Relaxed structures from a DFT study of interstitial O near the interface of Al2O3 on 4H-SiC(0001)

They can include metastable forms and reference structures, such as a clean host or a free molecule. Learned potentials proposed many of the starting structures, and made any amorphous part.

A periodic cell (Al50C75H4O82Si75, charge -2), relaxed in r2SCAN:
286
Lattice="11.0974 0 0 -0.4268 11.0892 0 0.2194 0.2714 24.2736" pbc="T T T"
C 8.169 0.775 0.12
C 4.271 4.405 0.141
C 5.562 9.627 0.14
C 10.319 3.062 0.228
C 7.306 3.711 0.186
C 6.479 6.637 0.217
C 3.416 7.491 0.229
C 0.436 8.184 0.227
C 8.689 8.898 0.21
C 0.053 0.077 0.29
C 5.163 1.504 0.31
C 2.58 10.454 0.29
C 2.201 2.316 0.382
C 1.291 5.215 0.385
C 9.475 5.965 0.388
Si 4.705 6.165 0.734
Si 6.894 8.411 0.748
Si 6.467 0.249 0.806
Si 8.594 2.499 0.798
Si 0.45 1.823 0.897
Si 5.6 3.258 0.853
Si 7.749 5.414 0.872
Si 1.705 6.996 0.884
Si 3.92 9.178 0.9
Si 0.866 9.88 0.896
Si 8.996 10.659 0.852
Si 3.486 1.053 0.988
Si 2.641 4.035 1.008
Si 9.895 7.678 1.007
Si 10.702 4.728 1.062
C 4.588 6.178 2.583
C 6.949 8.563 2.583
C 6.454 0.309 2.724
C 8.604 2.476 2.728
C 7.834 5.351 2.69
C 3.467 1.047 2.83
C 0.488 1.788 2.787
C 5.602 3.281 2.752
C 1.715 6.959 2.785
C 9.846 7.685 2.849
C 3.889 9.181 2.767
C 0.905 9.91 2.784
C 9.042 10.663 2.751
C 2.606 3.99 2.852
C 10.74 4.717 2.889
Si 7.318 10.178 3.338
Si 1.754 0.541 3.418
Si 9.871 1.278 3.394
Si 6.872 2.038 3.361
Si 3.93 2.786 3.432
Si 9.018 4.191 3.407
Si 6.045 5.107 3.392
Si 3.014 5.74 3.385
Si 8.03 7.156 3.412
Si 5.259 7.856 3.356
Si 2.196 8.678 3.408
Si 10.283 9.405 3.417
Si 4.337 10.88 3.404
Si 0.917 3.49 3.463
Si 0.027 6.476 3.462
O 6.425 6.723 3.871
C 1.753 0.545 5.314
C 9.867 1.286 5.302
C 6.877 2.009 5.284
C 3.895 2.762 5.327
C 0.911 3.496 5.344
C 9.009 4.226 5.314
C 6.003 4.92 5.348
C 3.041 5.732 5.302
C 0.06 6.461 5.348
C 5.113 7.995 5.339
C 2.174 8.684 5.315
C 10.297 9.431 5.316
C 7.305 10.15 5.267
C 4.313 10.904 5.306
C 8.215 7.215 5.358
Si 6.456 0.285 5.904
Si 3.463 1.041 5.925
Si 0.475 1.772 5.937
Si 8.574 2.512 5.92
Si 5.606 3.236 5.946
Si 2.623 4.007 5.932
Si 10.713 4.732 5.94
Si 7.722 5.477 5.922
Si 4.757 6.226 5.923
Si 1.768 6.954 5.939
Si 6.868 8.422 5.917
Si 0.9 9.909 5.932
Si 9.001 10.647 5.912
Si 9.881 7.703 5.956
Si 3.872 9.19 5.955
C 6.441 0.286 7.81
C 3.46 1.04 7.823
C 0.477 1.771 7.831
C 8.57 2.511 7.825
C 5.606 3.246 7.843
C 2.616 3.999 7.832
C 10.718 4.731 7.836
C 7.739 5.477 7.826
C 4.744 6.218 7.837
C 1.762 6.948 7.84
C 9.88 7.707 7.842
C 6.87 8.434 7.83
C 0.906 9.904 7.831
C 9.002 10.652 7.813
C 3.872 9.185 7.861
Si 8.135 0.782 8.44
Si 5.173 1.527 8.441
Si 2.19 2.274 8.45
Si 10.28 2.999 8.44
Si 4.328 4.491 8.449
Si 8.576 8.925 8.449
Si 10.717 11.128 8.439
Si 7.31 3.77 8.461
Si 1.331 5.222 8.46
Si 9.44 5.983 8.453
Si 6.46 6.702 8.462
Si 3.466 7.448 8.467
Si 0.48 8.176 8.468
Si 5.592 9.656 8.471
Si 2.601 10.416 8.473
C 8.113 0.777 10.347
C 5.171 1.542 10.32
C 10.267 2.985 10.332
C 9.458 5.998 10.334
C 8.57 8.934 10.337
C 10.72 11.115 10.332
C 2.193 2.28 10.372
C 7.319 3.791 10.388
C 4.324 4.483 10.355
C 1.329 5.205 10.375
C 6.466 6.696 10.364
C 3.454 7.44 10.377
C 0.486 8.164 10.371
C 5.581 9.651 10.392
C 2.601 10.426 10.386
Si 0.469 1.76 10.911
Si 8.549 2.498 10.903
Si 5.617 3.262 10.931
Si 8.99 10.653 10.917
Si 6.4 0.291 10.996
Si 3.481 1.066 10.974
Si 2.621 4.002 10.956
Si 10.693 4.726 10.951
Si 7.788 5.532 11.044
Si 4.761 6.214 10.963
Si 1.751 6.918 10.98
Si 9.857 7.72 10.973
Si 6.871 8.416 11.013
Si 3.871 9.163 10.975
Si 0.9 9.886 10.968
H 0.495 1.71 12.389
O 10.598 4.672 12.539
H 4.724 6.183 12.457
O 6.177 0.353 12.635
O 8.425 2.437 12.572
O 5.605 3.198 12.611
O 2.766 4.02 12.645
O 9.746 7.897 12.634
O 6.909 8.274 12.616
O 3.741 9.256 12.635
O 0.873 9.697 12.621
O 9.063 10.738 12.557
O 3.625 1.162 12.659
O 8.024 5.678 12.688
O 1.826 6.87 12.652
Al 4.238 10.836 13.488
Al 4.008 2.915 13.568
Al 9.336 4.146 13.65
Al 8.121 7.428 13.569
Al 9.553 1.071 13.747
Al 2.002 8.5 13.685
Al 10.156 9.452 13.697
Al 6.898 2.367 13.758
Al 2.542 5.443 13.929
O 10.307 2.649 14.137
O 10.467 11.145 14.419
O 7.955 1.039 14.618
O 7.727 3.778 14.603
O 8.692 8.916 14.629
O 2.704 10.162 14.613
O 5.127 1.961 14.652
O 3.927 4.413 14.739
O 2.871 7.104 14.741
O 0.46 8.776 14.79
O 2.017 1.705 14.884
Al 1.082 11.076 14.874
O 1.255 4.576 14.966
O 9.752 5.258 15.048
Al 0.688 2.83 15.05
O 5.146 10.464 15.142
O 7.605 6.829 15.242
Al 7.93 5.148 15.736
Al 6.674 11.192 15.786
Al 0.123 5.514 15.984
Al 3.816 9.627 16.074
Al 8.127 8.393 16.228
Al 4.728 1.4 16.262
Al 4.43 4.416 16.425
Al 2.829 7.18 16.498
O 10.938 2.418 16.627
O 0.964 6.908 16.635
Al 0.355 8.633 16.618
O 0.571 10.697 16.617
O 6.221 4.398 16.766
O 4.521 8.01 16.831
O 6.389 1.397 16.9
O 2.306 8.902 16.858
O 7.351 10.02 16.897
O 3.461 11.136 17.026
O 4.038 2.798 17.143
O 9.683 8.461 17.159
O 8.885 5.091 17.317
O 3.24 5.55 17.274
Al 0.213 0.972 17.558
O 0.335 4.722 17.639
Al 6.83 2.962 17.711
O 7.267 7.45 17.713
Al 10.024 3.592 17.756
Al 1.904 10.467 17.855
O 8.513 2.656 18.096
Al 5.608 7.784 18.225
O 1.831 1.128 18.358
Al 1.865 5.186 18.424
Al 8.633 6.503 18.366
O 9.621 11.246 18.508
Al 3.265 2.136 18.59
O 0.568 9.073 18.598
Al 7.108 10.318 18.683
O 5.519 9.499 18.872
Al 9.887 9.101 18.996
O 10.627 2.622 19.22
O 2.362 3.575 19.207
Al 9.131 1.472 19.402
O 6.136 3.474 19.364
O 9.82 7.248 19.429
O 2.656 10.042 19.365
O 7.361 0.818 19.534
O 4.595 1.199 19.456
O 5.336 6.475 19.53
O 8.155 9.281 19.596
O 1.675 6.449 19.685
Al 4.285 10.479 19.668
O 8.115 5.524 19.756
Al 1.758 8.431 19.832
Al 6.454 5.135 19.956
Al 0.996 2.846 20.12
Al 5.887 2.061 20.468
O 3.377 8.157 20.563
O 10.186 9.763 20.845
Al 9.423 6.287 20.931
O 1.507 1.368 21.019
Al 4.395 6.921 21.105
O 9.607 1.188 21.197
O 0.662 4.185 21.189
Al 1.503 5.807 21.441
Al 8.538 9.193 21.398
O 4.511 10.341 21.421
Al 11.14 0.271 21.49
O 1.339 9.082 21.516
O 4.391 2.549 21.588
O 3.408 5.466 21.586
O 11.023 6.837 21.734
O 8.279 7.407 21.709
O 7.188 2.336 21.774
O 6.444 5.154 21.778
O 5.728 7.896 21.848
O 7.284 10.365 21.948
O 9.243 4.687 21.998
Al 3.009 9.351 22.032
Al 2.95 1.435 22.139
Al 8.254 0.95 22.392
Al 7.646 3.954 22.518
Al 5.76 9.619 22.474
Al 3.917 4.054 22.619
Al 6.881 6.797 22.579
Al 0.035 8.469 22.593
Al 10.834 4.208 22.754
O 2.739 10.953 23.02
O 0.405 0.396 23.134
O 3.47 8.008 23.064
O 9.434 9.166 23.066
O 2.575 2.814 23.171
O 1.234 5.255 23.22
H 5.352 1.765 23.49
H 9.796 6.308 23.58

A periodic cell (Al50C75H4O82Si75), relaxed in r2SCAN:
286
Lattice="11.0974 0 0 -0.4268 11.0892 0 0.2194 0.2714 24.2736" pbc="T T T"
C 8.171 0.779 0.113
C 4.264 4.368 0.089
C 5.582 9.612 0.117
C 10.316 3.06 0.219
C 7.303 3.723 0.204
C 6.488 6.628 0.154
C 3.421 7.477 0.182
C 0.436 8.177 0.207
C 8.698 8.897 0.197
C 2.567 10.457 0.216
C 0.05 0.074 0.28
C 5.166 1.484 0.298
C 2.198 2.307 0.358
C 1.287 5.208 0.37
C 9.453 5.955 0.422
Si 4.72 6.112 0.613
Si 6.921 8.386 0.677
Si 6.478 0.241 0.784
Si 8.596 2.503 0.788
Si 5.594 3.239 0.818
Si 3.894 9.2 0.785
Si 8.995 10.664 0.839
Si 0.447 1.821 0.882
Si 7.717 5.431 0.882
Si 1.708 6.988 0.851
Si 0.864 9.875 0.866
Si 3.479 1.044 0.957
Si 2.635 4.024 0.979
Si 9.907 7.676 0.979
Si 10.698 4.718 1.051
C 4.706 6.137 2.48
C 6.934 8.439 2.585
C 6.463 0.277 2.714
C 8.589 2.509 2.724
C 5.59 3.25 2.735
C 3.87 9.207 2.656
C 9.018 10.651 2.745
C 3.465 1.033 2.809
C 0.483 1.789 2.778
C 2.615 4.006 2.833
C 7.713 5.463 2.78
C 1.754 6.952 2.767
C 9.87 7.692 2.836
C 0.913 9.907 2.765
C 10.709 4.728 2.882
Si 5.178 7.899 2.897
Si 1.75 0.541 3.412
Si 9.86 1.289 3.392
Si 6.88 2.014 3.36
Si 3.905 2.768 3.426
Si 8.982 4.227 3.432
Si 5.985 4.997 3.357
Si 3.071 5.748 3.385
Si 8.134 7.198 3.391
Si 2.202 8.675 3.393
Si 10.296 9.426 3.412
Si 7.306 10.137 3.355
Si 4.339 10.879 3.388
Si 0.907 3.499 3.458
Si 0.058 6.467 3.458
O 5.101 7.468 4.421
C 1.754 0.544 5.305
C 9.863 1.292 5.296
C 6.872 2.018 5.276
C 3.895 2.762 5.315
C 0.91 3.503 5.337
C 8.995 4.242 5.321
C 5.992 4.997 5.295
C 3.067 5.736 5.314
C 0.058 6.467 5.338
C 8.135 7.215 5.302
C 2.208 8.68 5.303
C 10.3 9.428 5.305
C 7.306 10.14 5.277
C 4.316 10.885 5.295
C 5.181 7.96 5.735
Si 6.452 0.287 5.915
Si 3.463 1.037 5.929
Si 0.476 1.775 5.939
Si 8.571 2.514 5.93
Si 5.602 3.261 5.928
Si 2.622 4.004 5.944
Si 10.714 4.735 5.949
Si 7.706 5.483 5.928
Si 1.777 6.954 5.947
Si 9.861 7.702 5.934
Si 0.912 9.907 5.936
Si 9.012 10.654 5.922
Si 3.859 9.215 6.046
Si 4.738 6.181 6.085
Si 6.931 8.457 6.051
C 6.444 0.282 7.811
C 3.462 1.034 7.821
C 0.477 1.769 7.825
C 8.568 2.512 7.822
C 5.605 3.255 7.825
C 2.616 3.991 7.838
C 10.716 4.731 7.834
C 7.727 5.483 7.82
C 1.768 6.944 7.84
C 9.865 7.702 7.819
C 0.91 9.898 7.828
C 9.006 10.651 7.815
C 4.736 6.168 7.946
C 6.899 8.437 7.914
C 3.873 9.186 7.916
Si 5.176 1.527 8.442
Si 10.281 2.996 8.445
Si 10.721 11.127 8.445
Si 8.139 0.782 8.451
Si 2.187 2.268 8.458
Si 7.307 3.769 8.47
Si 4.318 4.457 8.51
Si 1.332 5.216 8.471
Si 9.437 5.981 8.457
Si 6.46 6.692 8.52
Si 3.461 7.435 8.516
Si 0.477 8.169 8.465
Si 8.598 8.931 8.496
Si 5.6 9.663 8.518
Si 2.597 10.418 8.505
C 5.173 1.539 10.318
C 10.268 2.982 10.329
C 9.455 5.996 10.332
C 10.724 11.112 10.332
C 8.117 0.775 10.35
C 2.192 2.273 10.371
C 7.316 3.789 10.389
C 4.32 4.462 10.395
C 1.33 5.2 10.378
C 6.468 6.69 10.403
C 3.453 7.436 10.409
C 0.485 8.158 10.364
C 8.586 8.935 10.366
C 5.586 9.65 10.419
C 2.599 10.425 10.401
Si 0.47 1.757 10.917
Si 8.551 2.498 10.912
Si 8.999 10.656 10.936
Si 6.405 0.293 11.011
Si 3.481 1.064 10.984
Si 5.618 3.252 10.959
Si 2.613 3.99 10.981
Si 10.693 4.723 10.954
Si 4.759 6.202 10.998
Si 1.746 6.912 10.997
Si 9.864 7.714 10.992
Si 6.88 8.416 11.043
Si 3.871 9.163 11.003
Si 0.898 9.879 10.977
Si 7.793 5.526 11.065
H 0.498 1.711 12.391
O 10.598 4.671 12.538
H 4.718 6.173 12.49
O 6.182 0.362 12.643
O 8.427 2.444 12.572
O 5.605 3.188 12.629
O 9.76 7.884 12.647
O 6.92 8.276 12.641
O 0.871 9.679 12.622
O 9.075 10.746 12.569
O 3.624 1.16 12.659
O 2.747 4.007 12.662
O 8.036 5.671 12.7
O 1.817 6.864 12.662
O 3.746 9.262 12.655
Al 4.246 10.847 13.508
Al 3.99 2.901 13.593
Al 8.137 7.43 13.588
Al 9.34 4.147 13.658
Al 2.002 8.495 13.702
Al 10.181 9.447 13.713
Al 9.571 1.069 13.765
Al 6.904 2.364 13.767
Al 2.546 5.443 13.941
O 10.319 2.652 14.134
O 10.5 11.148 14.417
O 7.967 1.038 14.62
O 7.734 3.774 14.612
O 8.71 8.922 14.634
O 2.708 10.176 14.625
O 5.124 1.938 14.654
O 3.931 4.412 14.74
O 2.878 7.108 14.743
O 0.468 8.75 14.797
O 2.046 1.739 14.874
Al 1.11 11.112 14.884
Al 0.699 2.846 15.049
O 1.258 4.589 14.971
O 9.755 5.265 15.05
O 5.156 10.458 15.149
O 7.613 6.835 15.252
Al 7.929 5.15 15.739
Al 6.686 11.187 15.784
Al 0.126 5.525 15.984
Al 3.827 9.626 16.081
Al 8.14 8.397 16.23
Al 4.74 1.394 16.271
Al 4.442 4.422 16.423
Al 2.846 7.181 16.5
O 10.949 2.417 16.621
Al 0.373 8.629 16.62
O 0.592 10.71 16.616
O 0.984 6.904 16.657
O 6.233 4.407 16.762
O 4.535 8.011 16.823
O 6.401 1.391 16.901
O 2.321 8.903 16.874
O 7.368 10.024 16.9
O 3.477 11.133 17.046
O 4.057 2.802 17.14
O 9.697 8.459 17.158
O 8.885 5.085 17.318
O 3.256 5.554 17.274
Al 0.224 0.976 17.555
O 0.333 4.722 17.637
Al 6.845 2.963 17.686
Al 10.026 3.591 17.74
O 7.287 7.458 17.72
Al 1.912 10.476 17.862
O 8.522 2.64 18.078
Al 5.624 7.785 18.208
O 1.838 1.145 18.362
Al 1.866 5.195 18.403
Al 8.655 6.507 18.355
O 9.645 11.239 18.521
Al 3.276 2.149 18.58
O 0.576 9.082 18.592
Al 7.112 10.324 18.677
O 5.53 9.499 18.868
Al 9.896 9.108 18.975
O 10.624 2.625 19.212
O 2.373 3.588 19.201
O 6.162 3.464 19.35
O 4.604 1.204 19.448
Al 9.141 1.476 19.387
O 9.834 7.259 19.426
O 2.646 10.066 19.391
O 7.363 0.822 19.55
O 5.356 6.459 19.506
O 8.174 9.302 19.595
Al 4.289 10.488 19.639
O 1.673 6.452 19.679
O 8.139 5.525 19.755
Al 1.767 8.416 19.8
Al 6.478 5.122 19.923
Al 1.002 2.848 20.088
Al 5.921 2.043 20.436
O 3.404 8.155 20.511
Al 9.435 6.287 20.913
O 10.211 9.747 20.879
O 1.498 1.372 21.008
Al 4.404 6.902 21.043
O 9.61 1.191 21.191
O 0.666 4.179 21.178
Al 1.497 5.807 21.42
Al 8.547 9.198 21.379
O 4.522 10.342 21.404
Al 11.143 0.283 21.474
O 1.357 9.033 21.494
O 4.397 2.54 21.572
O 3.406 5.468 21.572
O 11.014 6.819 21.743
O 8.296 7.416 21.694
O 7.188 2.338 21.788
O 6.452 5.146 21.757
O 5.723 7.884 21.825
O 7.297 10.364 21.948
O 9.242 4.687 22.01
Al 3.022 9.341 21.964
Al 2.955 1.435 22.09
Al 8.26 0.953 22.371
Al 5.772 9.609 22.428
Al 7.647 3.957 22.51
Al 6.893 6.786 22.513
Al 0.025 8.478 22.542
Al 3.905 4.035 22.565
Al 10.837 4.193 22.729
O 3.465 8.011 23.03
O 2.717 10.951 22.972
O 0.388 0.393 23.128
O 9.429 9.165 23.072
O 2.569 2.796 23.152
O 1.231 5.241 23.214
H 5.357 1.75 23.478
H 9.724 6.271 23.608

A periodic cell (Al50C75H4O82Si75), relaxed in r2SCAN:
286
Lattice="11.0974 0 0 -0.4268 11.0892 0 0.2194 0.2714 24.2736" pbc="T T T"
C 8.166 0.778 0.112
C 4.262 4.387 0.127
C 5.574 9.615 0.102
C 10.311 3.059 0.221
C 7.299 3.723 0.207
C 6.477 6.624 0.156
C 3.416 7.479 0.201
C 0.438 8.174 0.214
C 8.71 8.899 0.154
C 2.565 10.459 0.22
C 0.049 0.077 0.276
C 5.161 1.49 0.304
C 2.196 2.309 0.367
C 1.281 5.207 0.374
C 9.447 5.956 0.423
Si 6.938 8.392 0.627
Si 4.72 6.132 0.66
Si 6.473 0.238 0.781
Si 8.591 2.501 0.79
Si 5.593 3.242 0.829
Si 3.89 9.201 0.788
Si 8.993 10.662 0.831
Si 0.444 1.82 0.886
Si 7.712 5.431 0.885
Si 1.702 6.985 0.86
Si 0.861 9.877 0.867
Si 3.477 1.045 0.963
Si 2.627 4.025 0.991
Si 9.902 7.677 0.975
Si 10.691 4.717 1.052
C 6.979 8.445 2.485
C 4.706 6.177 2.582
C 6.456 0.267 2.714
C 8.583 2.504 2.726
C 5.586 3.252 2.743
C 3.857 9.194 2.66
C 9.017 10.649 2.74
C 3.462 1.028 2.814
C 0.479 1.788 2.781
C 2.609 4.005 2.842
C 7.709 5.463 2.782
C 1.742 6.946 2.772
C 9.869 7.692 2.833
C 0.906 9.906 2.765
C 10.702 4.725 2.884
Si 5.212 7.934 2.895
Si 7.304 10.118 3.344
Si 1.744 0.538 3.414
Si 9.854 1.283 3.392
Si 6.875 2.005 3.362
Si 3.901 2.763 3.429
Si 8.975 4.223 3.433
Si 5.993 4.994 3.371
Si 3.046 5.746 3.399
Si 8.129 7.21 3.382
Si 2.187 8.671 3.393
Si 10.29 9.424 3.413
Si 4.334 10.867 3.392
Si 0.898 3.496 3.462
Si 0.046 6.464 3.46
O 5.647 8.009 4.419
C 1.747 0.539 5.307
C 9.852 1.281 5.298
C 6.864 2.007 5.277
C 3.889 2.753 5.317
C 0.896 3.494 5.339
C 8.985 4.234 5.323
C 5.99 4.997 5.29
C 3.042 5.724 5.31
C 0.046 6.46 5.34
C 8.134 7.215 5.31
C 2.184 8.676 5.303
C 10.289 9.424 5.307
C 7.294 10.118 5.284
C 4.311 10.865 5.297
C 5.144 7.922 5.73
Si 6.448 0.271 5.915
Si 3.458 1.024 5.93
Si 0.465 1.765 5.941
Si 8.563 2.506 5.931
Si 5.597 3.253 5.924
Si 2.608 3.99 5.942
Si 7.707 5.486 5.929
Si 9.852 7.699 5.94
Si 0.896 9.904 5.937
Si 8.996 10.642 5.927
Si 10.703 4.729 5.951
Si 1.758 6.95 5.95
Si 3.84 9.196 6.043
Si 4.715 6.155 6.058
Si 6.903 8.435 6.077
C 6.44 0.277 7.812
C 3.458 1.03 7.821
C 0.473 1.766 7.826
C 8.563 2.508 7.823
C 5.602 3.256 7.82
C 2.611 3.99 7.834
C 10.71 4.727 7.835
C 7.725 5.482 7.821
C 1.761 6.941 7.842
C 9.865 7.7 7.825
C 0.905 9.896 7.83
C 9.004 10.648 7.821
C 4.735 6.184 7.92
C 6.914 8.437 7.939
C 3.866 9.179 7.914
Si 5.173 1.525 8.44
Si 10.276 2.993 8.447
Si 10.717 11.126 8.449
Si 8.135 0.777 8.454
Si 2.184 2.266 8.457
Si 7.304 3.768 8.468
Si 4.316 4.464 8.497
Si 1.325 5.214 8.471
Si 9.434 5.98 8.461
Si 6.463 6.696 8.52
Si 3.454 7.435 8.514
Si 0.474 8.167 8.47
Si 8.603 8.93 8.51
Si 5.599 9.655 8.52
Si 2.592 10.414 8.505
C 5.171 1.54 10.316
C 10.264 2.98 10.33
C 9.452 5.995 10.335
C 10.722 11.112 10.335
C 8.114 0.772 10.353
C 2.19 2.273 10.369
C 7.314 3.787 10.386
C 4.318 4.466 10.383
C 1.327 5.199 10.377
C 6.465 6.687 10.403
C 3.451 7.433 10.406
C 0.484 8.156 10.368
C 8.589 8.935 10.378
C 5.582 9.648 10.421
C 2.597 10.423 10.401
Si 0.469 1.757 10.918
Si 8.547 2.496 10.912
Si 8.997 10.656 10.942
Si 6.401 0.292 11.011
Si 3.479 1.063 10.982
Si 5.616 3.253 10.953
Si 2.612 3.991 10.976
Si 10.69 4.721 10.955
Si 4.757 6.201 10.996
Si 1.744 6.91 10.997
Si 9.864 7.712 10.999
Si 6.878 8.414 11.044
Si 3.869 9.161 11.002
Si 0.896 9.879 10.98
Si 7.79 5.523 11.066
H 0.5 1.713 12.393
O 10.597 4.67 12.539
H 4.715 6.165 12.488
O 6.177 0.361 12.642
O 8.421 2.447 12.573
O 5.601 3.191 12.623
O 6.916 8.27 12.642
O 0.869 9.68 12.625
O 9.072 10.748 12.573
O 3.622 1.16 12.658
O 2.75 4.009 12.656
O 8.034 5.666 12.701
O 1.815 6.862 12.661
O 9.759 7.88 12.654
O 3.74 9.258 12.655
Al 4.241 10.845 13.506
Al 3.99 2.903 13.589
Al 8.134 7.427 13.59
Al 9.335 4.148 13.657
Al 1.999 8.494 13.702
Al 10.177 9.446 13.717
Al 9.567 1.069 13.768
Al 6.9 2.367 13.768
Al 2.544 5.443 13.938
O 10.315 2.652 14.133
O 10.495 11.147 14.421
O 7.963 1.04 14.621
O 7.73 3.775 14.614
O 8.705 8.922 14.636
O 2.705 10.176 14.624
O 5.124 1.945 14.653
O 3.929 4.412 14.738
O 2.876 7.107 14.741
O 0.464 8.748 14.798
O 2.042 1.738 14.873
Al 1.107 11.111 14.883
Al 0.695 2.846 15.047
O 1.256 4.588 14.968
O 9.752 5.262 15.052
O 5.151 10.463 15.148
O 7.61 6.833 15.252
Al 7.928 5.15 15.743
Al 6.682 11.187 15.783
Al 0.125 5.524 15.983
Al 3.824 9.627 16.081
Al 8.135 8.396 16.231
Al 4.737 1.393 16.268
Al 4.439 4.421 16.421
Al 2.845 7.181 16.498
O 10.947 2.419 16.62
Al 0.37 8.626 16.62
O 0.589 10.708 16.614
O 0.983 6.902 16.657
O 6.229 4.406 16.763
O 4.533 8.011 16.821
O 6.397 1.39 16.901
O 2.319 8.902 16.868
O 7.363 10.023 16.898
O 3.473 11.134 17.046
O 4.052 2.8 17.139
O 9.693 8.453 17.16
O 8.883 5.089 17.323
O 3.254 5.553 17.273
Al 0.22 0.975 17.549
O 0.332 4.722 17.635
Al 6.841 2.962 17.687
Al 10.023 3.592 17.741
O 7.283 7.456 17.719
Al 1.907 10.472 17.861
O 8.519 2.643 18.078
Al 5.621 7.786 18.207
O 1.833 1.141 18.362
Al 1.864 5.195 18.401
Al 8.657 6.516 18.358
O 9.632 11.242 18.507
Al 3.27 2.148 18.578
O 0.576 9.08 18.587
Al 7.108 10.324 18.676
O 5.524 9.5 18.866
Al 9.895 9.12 18.975
O 10.622 2.626 19.212
O 2.37 3.587 19.198
Al 9.138 1.477 19.386
O 6.16 3.466 19.351
O 9.833 7.266 19.435
O 2.647 10.056 19.386
O 7.359 0.823 19.55
O 4.596 1.209 19.454
O 5.35 6.46 19.505
O 8.165 9.296 19.59
Al 4.285 10.492 19.637
O 1.673 6.448 19.68
O 8.135 5.536 19.76
Al 1.761 8.417 19.805
Al 6.476 5.124 19.922
Al 1.001 2.848 20.088
Al 5.915 2.049 20.441
O 3.391 8.149 20.529
O 10.209 9.771 20.837
Al 9.432 6.291 20.919
O 1.505 1.376 21.008
Al 4.403 6.899 21.044
O 9.611 1.196 21.191
O 0.666 4.175 21.18
Al 1.5 5.799 21.42
Al 8.56 9.201 21.369
O 4.518 10.34 21.399
Al 11.146 0.284 21.473
O 1.352 9.045 21.502
O 4.402 2.549 21.583
O 3.408 5.466 21.58
O 11.02 6.816 21.745
O 8.298 7.42 21.713
O 7.189 2.339 21.788
O 6.446 5.144 21.757
O 5.722 7.885 21.82
O 7.306 10.361 21.946
O 9.24 4.688 22.013
Al 3.023 9.336 21.975
Al 2.956 1.441 22.097
Al 8.261 0.954 22.369
Al 5.773 9.613 22.418
Al 7.646 3.957 22.513
Al 6.885 6.784 22.515
Al 3.913 4.045 22.586
Al 0.046 8.458 22.558
Al 10.835 4.189 22.73
O 3.466 8.001 23.044
O 9.47 9.186 23.042
O 2.723 10.953 22.977
O 0.401 0.421 23.127
O 2.579 2.803 23.163
O 1.229 5.237 23.218
H 5.353 1.758 23.483
H 9.715 6.269 23.608
